Q: What does rev-vdW-DF2 give for EtSH adsorbed on bare cubic TaN(100), distorted (intact molecule, surface coverage 0.65 nm^-2) (remark: the thin slab distorts; the surface is metastable, as it has a lower form)?
A: The shortest S-Ta bond length between adsorbate and surface is 2.61 angstrom.